Calculated properties

We ran rev-vdW-DF2 on Al(N(CH3)2)(CH3) adsorbed on Mo(321) and found that its shortest Al-Mo distance (adsorbate Al, surface Mo) is 2.76 Å, its shortest N-Mo distance (adsorbate N, surface Mo) is 2.17 Å, its intra-adsorbate Al–C bond length is 1.99 Å, its intra-adsorbate Al–N bond length is 2.03 Å and its longest carbon-nitrogen bond length in the adsorbate is 1.48 Å.